Simulation summary

The reaction NH3(g) → NH2* + H* (dissociative adsorption) at two bonded surface atoms (bare Si and bare Si) on otherwise H-covered Si(110) (1.25 nm² cell) was studied in transition-state theory on rev-vdW-DF2//r2SCAN+rVV10 (remark: r2SCAN+rVV10 missed its lab check on barriers), where its log10 of the number of barrier crossings per second per free site from the gas at 1 Torr, 600 °C equals 4.6, its log10 of the number of barrier crossings per second per free site from the gas at 1 Torr, 800 °C equals 4.2, its log10 of the number of barrier crossings per second per free site from the gas at 1 Torr, 1000 °C equals 4.0, its lg(k/s⁻¹), adsorbed state → TS, at 400 °C equals 6.6, its lg(k/s⁻¹), adsorbed state → TS, at 600 °C equals 8.1 and its lg(k/s⁻¹), adsorbed state → TS, at 800 °C equals 9.0.